Calculated properties

With RPBE on r²SCAN geometries, we obtain for Si_Ta in a-TaC (mean value over the sites sampled) (remark: not checked against measurements; a learned potential made the glass; some hops differ from the host atom's; only 1 site gave a value; sites were chosen for an easy hop of the host's atom) an E_bind to an adjacent Ta vacancy (> 0 for attraction) of 0.54 eV and a vacancy-assisted diffusion activation energy measured from the Ta self-diffusion value (difference of migration barriers, less the binding to the vacancy) of -1.65 eV.

Calculations on the reaction Si3H8* → SiH3SiHSiH3* + H* on Ru/Si-terminated CsCl-type RuSi(110) with 3.1 PF3 per nm² preadsorbed (0.97 nm² surface supercell) with harmonic transition-state theory on optB88-vdW//rev-vdW-DF2 (remark: the same calculation in rev-vdW-DF2 missed its lab check on clean surfaces' barriers; an adsorbate has partly split; it may split as it lands) yield a 200 °C forward rate constant, log10(k/s⁻¹) of 5.8, a 300 °C forward rate constant, log10(k/s⁻¹) of 7.1 and a 400 °C forward rate constant, log10(k/s⁻¹) of 7.9.

Calculations on Sc on In's site in In3AlAs4 [P-43m] (an ordered alloy) with r²SCAN+rVV10 with HSE06 band edges yield an only thermodynamically stable charge state of 0.00 e.

With DFT (r2SCAN), we obtain for S(i) diffusion in CuAu-I ordered In0.5Ga0.5As (an ordered alloy, path: the lowest for long-range travel within one plane, charge 0) (remark: a rival form or path lies close; not checked against measurements) a lowest eigenvalue of the saddle-point elastic dipole tensor relative to the orientation-averaged ground state (positive for lattice expansion) of -4.5 eV, an intermediate principal component of the activation elastic dipole, saddle point minus orientation-averaged ground state (positive if it expands the crystal) of -0.3 eV and a ΔP_max, largest principal elastic dipole of the transition state after subtracting the orientation-averaged ground-state dipole (positive for dilatation of the crystal) of 8.0 eV.

Calculations on the B–As complex (B(Ga)–As(Ga)) in zinc-blende gallium arsenide (charge-state-specific ground-state geometry) with DD-r²SCAN yield a ΔV_rel (q = +1, E_F = E_V) of -13.2 Å^3, a trace of the relaxation volume tensor for q = +1, E_F at the CBM of 5.1 Å^3, a biaxial strain coefficient of the defect formation energy ((001) plane, tensile positive), lowest value over all orientations, charge state +1, Fermi energy at the valence-band edge of 48 meV/%, a (dE_f/dε_∥)_max over orientations, (001) biaxial strain, tension positive, q = +1, E_F = E_VBM of 82 meV/%, a strain sensitivity of the defect formation energy under [110] uniaxial tensile stress, signed minimum over orientations (q = +1, Fermi level at VBM) of -10 meV/% and a max. dE_f/dε over orientations (uniaxial stress ∥ [110], tensile ε > 0, q = +1, E_F = E_VBM) of 57 meV/%.

With DFT (r2SCAN), we obtain for the Si–Na complex (Si(Zn)–Na(Zn)) in zincite (zinc oxide) (charge +1, C1 symmetry, local vibrational mode: the 4th highest of 4, mostly of atoms other than the defect's Si) a fraction of the mode's kinetic energy on an O atom 1.67 Å from the defect's Si (largest fraction among 3 such atoms) of 0.32, a mode kinetic energy fraction on O at 1.67 Å from the defect Si atom (2nd highest value among 3 such neighbors) of 0.28, a fractional contribution to the mode's kinetic energy from the 3rd largest contributor of 3 oxygen atoms 1.67 Å from the defect's silicon of 0.24, a normalized kinetic energy distribution (KED) weight in the mode for a neighboring O atom 1.63 Å away from the defect's Si of 0.12 and a kinetic energy distribution (KED) fraction for the Si atom in the defect of 0.03.

Calculations on an O atom (neighbours Ga at 1.85 Å (which has 4 O), In at 2.09 Å (5 O), In at 2.14 Å (4 O); 2.57 Å from the defect) at an O vacancy (charge +2; the missing O was bonded to 3 In; nearest metals In at 2.2 Å, In at 2.4 Å, In at 2.7 Å, Ga at 2.8 Å and Zn at 3.3 Å) in amorphous multicomponent oxide with In, Ga and Zn cations in a mole ratio of 2:3:1 (broadening of 1 eV, energy axis shifted so the ZnO peak matches experiment) with r²SCAN with a full core hole (remark: such values missed their lab check; a learned potential made the glass) yield an E_onset (O K-edge, σ = 0.25 Mb) of 531.94 eV, an O K-edge XAS intensity-weighted average energy (IWAE, 528–548 eV) of 538.28 eV, a X-ray absorption peak energy E_p (O K edge, 1st of 3 peaks) of 533.0 eV, an O K-edge photoabsorption peak location (no. 2 of 3) of 537.1 eV and an energy of the 3rd of 3 peaks in the O K-edge XAS spectrum of 540.3 eV.

With DFT (r2SCAN), we obtain for a Ga atom (bonded to 5 O; 3.54 Å from the defect) at an O vacancy holding one H (charge +1; as H on metal; the missing O was bonded to 2 Ga and 1 Zn; nearest metals Ga at 1.6 Å, Zn at 2.3 Å, Ga at 2.8 Å, Ga at 2.8 Å and Ga at 3.2 Å) in amorphous gallium zinc oxide with an atomic Ga:Zn ratio of 5:1 (remark: not checked against measurements; a learned potential made the glass; without the cell's charged background, about 0.2 eV higher per unit of positive charge; with the core hole its sign may differ) a Ga 1s BE shift (initial state only) vs. mean Ga BE of the defect-free film of -0.04 eV and an initial-state Ga 1s core-level binding energy shift relative to the same atom in the defect-free structure of 0.07 eV.

With r²SCAN+rVV10, we obtain for the reaction NH3(g) → NH2* + H* (dissociative adsorption) at the two atoms of one dimer (bare C and bare C) on otherwise H-covered diamond(001)-2×1 (1.01 nm² cell) (remark: not checked against measurements) an energy of adsorption before reaction, with negative values for bound states of -0.23 eV and a ΔE_rxn from the separated reactants to the product of -2.90 eV.

With r²SCAN on r²SCAN+rVV10 geometries, we obtain for a surface Hf atom (bonded to 6 O, and to F of the adsorbate; 1.8 Å below the adsorbate-free surface's top heavy atom; one of 2 alike) beside intact adsorbed TiF4 on hydroxylated monoclinic HfO2(-111) surface (2.3 terminal OH/nm², 2.3 bridging OH/nm²) (θ = 0.76 nm⁻²) a Bader charge on Hf in the ground state of 2.67 e, a final-state partial charge on Hf from Bader analysis, including the charge of the core hole of 2.82 e and a spread of initial-state Hf 4f7/2 binding-energy shifts over like sites (maximum minus minimum) of 0.06 eV.

Calculations on GeH4 + Si2Cl6 → GeH3SiCl3 + SiHCl3 (silylation, gas phase) with PW6B95-D3(BJ)//ωB97X-D3(BJ) (remark: not checked against measurements) yield a ΔH‡ (298 K, singlet path, vs. separated reactants) of 250.1 kJ mol⁻¹.

With transition-state theory with Eckart tunneling on r²SCAN-D4//ωB97X-D3(BJ), we obtain for the addition reaction WOF4 + H2S → W(OH)(SH)F4 in the gas phase (remark: not checked against measurements; may be far slower at low pressure) a log10(k_∞/cm³ molecule⁻¹ s⁻¹) at 100 °C of -25.1, a log10(k_∞/cm³ molecule⁻¹ s⁻¹) at 200 °C of -22.7, a log10(k_∞/cm³ molecule⁻¹ s⁻¹) at 300 °C of -21.0 and a log10(k_∞/cm³ molecule⁻¹ s⁻¹) at 400 °C of -19.8.

With r²SCAN+rVV10//rev-vdW-DF2, we obtain for CH2CCHNH2* → CH2CCHNH* + H* on θ-CuAl2(101) (Al/Cu-terminated) (remark: the same calculation in rev-vdW-DF2 missed its lab check) an E_TS − E_IS, with the adsorbed reactant as initial state of 1.02 eV and a TS energy vs. gas-phase reactant of -1.63 eV.

Calculations on an O atom (bonded to 4 In; 2.88 Å from the defect) at interstitial H (charge +1; as a hydroxyl; nearest metals In at 2.5 Å, In at 2.6 Å, In at 2.7 Å, In at 2.8 Å and In at 3.0 Å) in amorphous-phase In2O3 with DFT (r2SCAN) (remark: such values missed their lab check; a learned potential made the glass) yield a C_Q(¹⁷O) of -1.59 MHz and an asymmetry η_Q of the quadrupole coupling tensor of 0.89.

Calculations on La on Si's site with added H near the interface of nitrided SiO2 on the polar faces of 4H-SiC (2.9 Å into the 4H-SiC from interface 1, the Si face, (0001), of 4H-SiC against nitrided SiO2) with hybrid DFT (HSE06) (remark: one site in one model) yield a spin-only total magnetic moment of the supercell, charge state 0 of 0.00 μB.

Calculations on the band of the C-H stretch of CH3 bonded to C (the higher in wavenumber of 2 such; one mode per cell) at the reacting site after the step ZnEt2 → ZnEt* + Et* on pristine Mo(110) (1.1 nm² supercell) with rev-vdW-DF2 (remark: the product may have lower forms) yield a ⟨d⟩ of the stretching bonds of 1.100 Å.